According to DFT-HSE06, Au3SnBiSb (gold tin bismuth antimonide) in Cmcm, No. 63 (remark: doubtful: the cell and its end members may not have kept one structure) has an Au3SnSb2–Au3SnBi2 mixing energy (I4/mmm endmembers as reference) of 4.775 meV per atom.